First-principles data

(100) HfF4, ligand transfer F* + BBr3 → Br* + BFBr2, which hands Br to a top Hf atom (originally bonded to 6 F), cell area 1.52 nm² by HSE06-D3(BJ)//r2SCAN+rVV10 (remark: r2SCAN+rVV10 missed its lab check on barriers; a lower path may exist) => activation barrier (from the adsorbed state) 0.31 eV, transition-state energy (relative to the separated reactants) -0.31 eV, reverse barrier (from the adsorbed products) 0.32 eV, overall barrier (largest rise from any state to a later one, desorption included) 0.31 eV
Li2AuGa (F-43m) by PBEsol + Boltzmann transport with electron-phonon scattering (remark: the same calculation in r2SCAN missed its lab check on Hall coefficients for a constant mean free path) => ordinary weak-field Hall coefficient at 295 K (negative if electron-like) 1.12 ×10⁻¹⁰ m³/C, phonon-limited Hall mobility at 295 K 14 cm²/(V s)